Compound & Symmetry & System & Functional & Remark & Result \\
\hline
amorphous InGaZnO_x (In/Ga/Zn molar ratio 4/1/1) & - & In atom (bonded to 5 O; 3.87 Å from the defect) at an O vacancy (charge +2; the missing O was bonded to 3 In and 1 Zn; nearest metals Zn at 2.1 Å, In at 2.4 Å, In at 2.7 Å, In at 2.8 Å and Ga at 3.2 Å) & r²SCAN & not checked against measurements; a learned potential made the glass; includes a lasting rearrangement of the glass; without the cell's charged background, about 0.2 eV higher per unit of positive charge; with the core hole its sign may differ & In 1s XPS binding energy shift (initial-state approximation) referenced to the mean of all In sites in the defect-free film 0.12 eV; initial-state In 1s core-level binding energy shift relative to the same atom in the defect-free structure 0.01 eV \\
the gas-phase reaction ZrCl3(NEtMe) → ZrCl3(NHMe) + C2H4 & - & - & CCSD(T)//PBE0-D3(BJ) & not checked against measurements & reaction enthalpy at 298 K 88.6 kJ/mol \\
cyclo[C(C(C)(CH$_2$))CH(O)CHC(C)CHCH](ads) + O(ads) → cyclo[C(C(C)(CH$_2$))CH(O)CC(C)CHCH](ads) + OH(ads) on Ru(0001) & - & - & rev-vdW-DF2 & - & r(C···H) of the scissile bond in the transition structure 2.01 angstrom; H–O distance in the transition state, forming bond 1.01 angstrom; transition-state imaginary-mode wavenumber with immobile slab atoms, sign dropped 236 1/cm; net Bader charge of the adsorbate at the transition state -2.46 e; zero-point energy correction to the forward activation energy -0.11 eV \\
single Mo atom on freestanding InSe monolayer with one Se vacancy in the top Se layer & - & at the transition state for passing through & r2SCAN+rVV10 & the highest hop lies on one face, not in the crossing & out-of-plane position relative to the sheet centre plane -3.70 angstrom; QTAIM charge of Mo 0.69 e; Hirshfeld spin population of Mo, N↑ − N↓ 3.99 Bohr magnetons; M$_{tot}$ 4 Bohr magnetons; shortest Mo–Se interatomic distance 2.56 angstrom; shortest Mo–In interatomic distance 2.96 angstrom \\
hydroxylated ($\bar{1}$11) surface of monoclinic ZrO$_2$, with 4.5 bridging OH groups per nm² & - & reaction O-H* + HfCp2Cl2 → O-Hf(C5H5)Cl2* + CpH (HfCp2Cl2 = dichlorobis(cyclopentadienyl)hafnium), 1.33 nm² cell & optB88-vdW//r2SCAN+rVV10 & not checked against measurements; other bonds change too & ΔE$_{rxn}$ (separated reactants → separated products) -1.73 eV \\
single gas-phase pair of neutral K and Tc atoms & - & lowest electronic state found, relative to the separate atoms & scalar-relativistic LDA & not checked against measurements & energy relative to the separated atoms at R = 2 Å 0.278 eV; energy relative to the separated atoms at R = 2.2 Å -0.313 eV; energy relative to the separated atoms at R = 2.4 Å -0.778 eV; energy relative to the separated atoms at R = 2.6 Å -1.102 eV \\
PtCl2(CO)2* + SiCl3* → PtCl(CO)2* + SiCl4* on the Si-terminated PtSi(011) surface (b < a < c) & - & - & optB88-vdW//rev-vdW-DF2 & this method puts whole depositions too far uphill; a pose with a barely broken bond is lower; a bond is so stretched that an adsorbate may be little more than its pieces & reaction energy for separately adsorbed reactants and products 0.20 eV \\
Co (cobalt) & P6$_3$/mmc & free-standing [2$\bar{1}$$\bar{1}$0] nanowire (d = 1.27 nm), 30 atoms per repeat & GGA-PBEsol & - & proportion of bulk bonds up to 2.92 Å long missing from the unrelaxed as-cut structure 17 %; undercoordinated atom fraction (as cut, before relaxation) 53 % \\
Ti-substituted Pca2₁ HfO$_2$, 3.12% of cation sites & - & stress-free, one quasi-random Hf31TiO64 cell, uniform polarization reversal with the polar and spacer layers swapping roles & HSE06 on r2SCAN+rVV10 geometries & not checked against measurements; may be too low, as this method's own top may lie elsewhere & ferroelectric switching barrier 37.7 meV per formula unit \\
SiO$_2$/Si(001) (model 3) & - & Si atom (bonded to 4 Si at 2.35 to 2.48 Å; 2.2 Å from the defect's centre; 7.6 Å into the Si from the interface) at a Si vacancy (charge -1; spin moment 1 μB; 8.8 Å into the Si from the interface) in a stack & PBEsol ΔSCF on HSE06 geometries & atoms' shifts narrowly missed their lab check; one small model of the interface; atoms move off their sites; the frozen core made Si's shifts 12% too large in test molecules & Si 2p initial-state shift referenced to the same atom without the defect -0.28 eV; screening part of the defect-induced Si 2p core-level shift (same atom, with vs. without the defect) -0.12 eV \\
acetone adsorbed on amorphous SiO2 with 4.1 Si-CH3 per nm² & - & coverage 0.69 per nm², intact & r2SCAN+rVV10 & one small patch, and a learned potential made the glass; at best metastable, as a reacted form is lower in r2SCAN+rVV10 & min. nonbonded d(H···O), H in adsorbate, O in surface 2.36 angstrom \\
diamond-cubic germanium & - & Ni on a lattice site (Ni$_\text{Ge}$), net spin 2 μB at charge 0 and 1 μB at charge -1 & DD-r2SCAN & the spin is unsure & mass-weighted atomic displacement between the relaxed 0 and -1 charge states 3.32 amu^½ Å; maximum ionic displacement between the 0 and -1 charge states 0.17 angstrom \\
amorphous In-Ga-Zn oxide (In:Ga:Zn = 5:1:6) & - & O atom (neighbours Zn at 1.96 Å (which has 4 O), Zn at 2.02 Å (4 O), In at 2.09 Å (4 O), Zn at 2.10 Å (4 O); 2.3 Å from the defect) at an O vacancy (charge 0; the missing O was bonded to 2 In and 2 Zn; nearest metals Zn at 2.1 Å, In at 2.3 Å, Zn at 2.3 Å, In at 2.5 Å and Zn at 2.9 Å), 1 eV broadening, energy scale calibrated to ZnO's measured peak & r2SCAN with half a core hole & not checked against measurements; a learned potential made the glass; it may ionize in a larger cell & absolute height of the 1st of 3 peaks in the oxygen K-edge absorption spectrum 0.97 Mb; O K-edge XANES peak height (absolute cross section, 2nd of 3 peaks) 0.99 Mb; absolute height of the 3rd of 3 oxygen K-edge absorption peaks 0.71 Mb \\
bare (001) surface of C54-TiSi$_2$ & - & C atom (bonded to H and 2 C) of intact adsorbed acetylacetone (enol), coverage 0.64 per nm² & RPBE ΔSCF on r2SCAN+rVV10 geometries & not checked against measurements; the thin slab distorts; the surface is metastable, as it has a lower form & core-level C 1s binding-energy shift (relative to C bonded to H and 2 C in gaseous Hacac, after adding the adsorbate-free surface's work function) -2.22 eV \\
the gas-phase dissociative ionization e⁻ + SMe → H2CS + H⁺ + 2 e⁻ & - & parent molecule: methanethiyl radical & r2SCAN-D4//ωB97X-D3(BJ) & not checked against measurements & thermochemical threshold E$_{th}$(0 K) 15.95 eV \\
a 2-atom Rh cluster on graphene & - & unreacted with the surface & r2SCAN+rVV10 & this method missed its lab check & energy of the heaped or upright form less the flat-lying form 0.54 eV \\
elementary step MoO(OH)* + H* → MoO* + H$_2$O* on Mo(110) & - & - & r2SCAN+rVV10//rev-vdW-DF2 & this method puts whole depositions too far uphill & reaction energy for separately adsorbed reactants and products 1.68 eV \\
the aqueous cleavage of the Si-N bond of SiF3-NHSiH3 (a cluster model of silicon nitride) by acetic acid & - & 3 further explicit waters, etchant at 1 mol/L, associative path & ωB97M-V/SMD//B3LYP-D4 & this method missed its lab check; no saddle was found, so a constrained structure stands in for it & ΔE‡_el (separated reactants → TS1, Si-O bond formation) -25.6 kJ/mol \\
surface reaction CH$_3$CO_ads → CH$_3$C_ads + O_ads on RhAl(110), Al/Rh termination & - & - & r2SCAN+rVV10//rev-vdW-DF2 & the same calculation in rev-vdW-DF2 missed its lab check & E$_{TS}$ − E$_{IS}$, with the adsorbed reactant as initial state 1.22 eV \\
the gas-phase dissociative electron attachment e⁻ + InMe(NHMe) → InMe⁻ + NHMe & - & - & B2GP-PLYP-D3(BJ)//ωB97X-D3(BJ) & not checked against measurements & thermochemical threshold E$_{th}$(0 K) 1.19 eV \\
wurtzite GaN & P63mc & vacancy of Ga next to a vacancy of N, charge +3, spin 3/2, about Cs symmetry, nucleus: Ga with 4 N at 1.93 to 1.94 Å, 1.94 Å from the atom with the most spin, mean of 2 alike, the lower in isotropic coupling's size of 2 such & r2SCAN on HSE06 geometries & a state with opposed spins is lower; the ground state is unsure & atomic spin population (Voronoi partitioning) -0.003 electrons \\
one Co atom adsorbed on clean p(2×2)-reconstructed Si(100) with asymmetric dimers & - & unreacted with the surface & HSE06+D3(BJ)//r2SCAN+rVV10 & the same calculation in r2SCAN+rVV10 missed its lab check; an atom lies within the surface; the program warned about an electronic state & single-atom adsorption strength relative to the gas-phase atom (higher = more strongly bound) 2.07 eV \\
bare, unpassivated (110) RuAl & - & surface Ru atom (bonded to 6 Al and 4 Ru, and to O and C of the adsorbate; 0.1 Å above the adsorbate-free surface's top heavy atom) beside reacted Co(CO)3(NO) (split into C2CoNO3 (on Al and Ru) and CO (on Ru)), coverage 1.00 per nm² & r2SCAN on r2SCAN+rVV10 geometries & other products may be lower & Bader atomic charge q(Ru) in the electronic ground state -1.43 e; Q$_{Bader}$ of Ru (final state, incl. core-hole charge) -1.31 e \\
NH$_2$/NH-terminated amorphous Si$_3$N$_4$ (4.3 NH$_2$/nm², 4.3 NH/nm²) & - & SiHCl3 adsorbed, 1.16 nm² cell & transition-state theory on rev-vdW-DF2//r2SCAN+rVV10 & not checked against measurements; includes a surface proton's move; one patch of a glass that a learned potential made; the slab has a lower form & Arrhenius activation energy of molecular desorption at 250 °C 0.74 eV; log10(k$_{des}$/s⁻¹) for molecular desorption at 150 °C 9.2; log10(k$_{des}$/s⁻¹) for molecular desorption at 250 °C 10.9; log10(k$_{des}$/s⁻¹) for molecular desorption at 350 °C 12.0; log10(k$_{des}$/s⁻¹) for molecular desorption at 450 °C 12.8 \\